| Crystal | System | Functional | Remark | Result |
|---|---|---|---|---|
| transition state of the gas-phase reaction Ru(C2H5)Cp(CO)2 + Si(NH2)4 → Ru(C2H5)(NH2)(CO)2 + Si(NH2)3(cyclo[CHCHCHCHCH]) | singlet path, step 2 of 2; second reactant: a molecular model of an amino group; surface modeled: silicon nitride | ωB97X-D3(BJ) | another of the model's groups binds in the highest saddle, which may lie too low | Si-C distance (bond that the reaction forms) 1.91 Å; Si-C Mayer bond order (bond that the reaction forms) 0.95 |
| transition state for conversion of SiI₃CH₃ and HI into SiI₄ and CH₄ by homogeneous vapor-phase protonolysis | singlet path | ωB97X-D3(BJ) | - | Si-C distance (breaking bond) 2.12 Å; Si-C Mayer bond order (breaking bond) 0.65; H-I distance (breaking bond) 2.09 Å; H-I Mayer bond order (breaking bond) 0.34; Si-I distance (forming bond) 2.96 Å; Si-I Mayer bond order (forming bond) 0.52 |